Computed values

Al<sub>As</sub> (q = 0) in ordered AlAs<sub>0.5</sub>P<sub>0.5</sub> in P-4m2 (32-atom supercell, referenced to the pure elements) was studied in DFT (PBEsol) (remark: doubtful: it includes the strain energy of another functional's geometry), where its defect formation enthalpy ΔH<sub>f</sub> equals 3.8 eV.

Within PBE+D3(BJ), V<sub>Hg</sub> (q = 0) in HgSnCO in R3m (64-atom supercell, referenced to the pure elements) (remark: doubtful: it includes the strain energy of another functional's geometry) is found to have a defect formation enthalpy ΔH<sub>f</sub> of 2.5 eV.

Within PET-OMat-S (machine-learned potential), N<sub>i</sub> (q = 0) in SrIr<sub>2</sub> in Fd-3m (24-atom supercell, Sr-rich conditions) is found to have a defect formation enthalpy ΔH<sub>f</sub> of 0.3 eV.

Within MACE-MPA-0 (machine-learned potential), a neutral C vacancy in Zr4ZnGeC2 in P-6m2 (32-atom cell, from the pure elements) is found to have a defect formation enthalpy ΔH<sub>f</sub> of 2.8 eV.

V<sub>Si</sub> (q = 0) (site 7 of 7) in Si<sub>7</sub>Ge<sub>6</sub>Sn in Cm (42-atom supercell, referenced to the pure elements) was studied in DFT (PBEsol) (remark: doubtful: a label or description may not fit the structure that was computed), where its defect formation enthalpy ΔH<sub>f</sub> equals 0.8 eV.

Within r²SCAN+D4, V<sub>O</sub> (q = 0) (next to 2 Sb and 1 Zn) in schafarzikite-type ZnSb<sub>2</sub>O<sub>4</sub> (28-atom supercell, referenced to the pure elements) (remark: doubtful: it includes the strain energy of another functional's geometry) is found to have a defect formation enthalpy ΔH<sub>f</sub> of 3.9 eV.

V<sub>Pd</sub> (q = 0) (site 2 of 2) in Pd<sub>3</sub>Cu in I4/mmm (32-atom supercell, Cu-rich conditions) was studied in r2SCAN meta-GGA (remark: doubtful: it includes the strain energy of another functional's geometry), where its defect formation enthalpy ΔH<sub>f</sub> equals 1.0 eV.

Within SevenNet-l3i5 (machine-learned potential), P<sub>B</sub> (q = 0) in GaBP<sub>2</sub> in R3m (28-atom supercell, referenced to the pure elements) is found to have a defect formation enthalpy ΔH<sub>f</sub> of 0.1 eV.

Within DFT (PBE), N<sub>i</sub> (q = 0) in face-centered cubic Au (27-atom supercell, referenced to the pure elements) (remark: doubtful) is found to have a defect formation enthalpy ΔH<sub>f</sub> of 4.1 eV.

Si<sub>Mg</sub> (q = 0) in ilmenite-type MgSiO<sub>3</sub> (40-atom supercell, referenced to the pure elements) was studied in SevenNet-0 (machine-learned potential), where its defect formation enthalpy ΔH<sub>f</sub> equals 5.1 eV.

Within DFT (PBEsol), V<sub>O</sub> (q = 0) (site 2 of 2) in IrO<sub>2</sub> in Cmmm (+1% biaxial (110) strain, 24-atom supercell, O-rich conditions) is found to have a defect formation enthalpy ΔH<sub>f</sub> of 3.7 eV.

A neutral N vacancy (site 5 of 6) in In5AlN6 in P3m1 (36-atom cell, from the pure elements) was studied in PW91 (remark: doubtful: it includes the strain energy of another functional's geometry), where its defect formation enthalpy ΔH<sub>f</sub> equals 1.6 eV.

Within MACE-MPA-0 (machine-learned potential), Hf<sub>Nb</sub> (q = 0) (site 1 of 2) in Hf<sub>2</sub>ZrNb<sub>2</sub>S<sub>10</sub> in P1 (30-atom supercell, referenced to the pure elements) (remark: doubtful: it includes the strain energy of another functional's geometry) is found to have a defect formation enthalpy ΔH<sub>f</sub> of -1.7 eV.

Within PET-OMAD-S+D3(BJ) (machine-learned potential), Se<sub>Hf</sub> (q = 0) in Hf<sub>2</sub>ZrS<sub>4</sub>Se<sub>2</sub> in C2/m (27-atom supercell, referenced to the pure elements) is found to have a defect formation enthalpy ΔH<sub>f</sub> of 5.1 eV.

V<sub>Cd</sub> (q = 0) in ordered Cd<sub>0.5</sub>Zn<sub>0.5</sub>Te in P-4m2 (32-atom supercell, referenced to the pure elements) was studied in MACE-MPA-0 (machine-learned potential), where its defect formation enthalpy ΔH<sub>f</sub> equals 1.4 eV.

Within PBE+D3(BJ), Se<sub>W</sub> (q = 0) (site 2 of 2) in TaW<sub>3</sub>Se<sub>8</sub> in P-6m2 (36-atom supercell, referenced to the pure elements) is found to have a defect formation enthalpy ΔH<sub>f</sub> of 4.4 eV.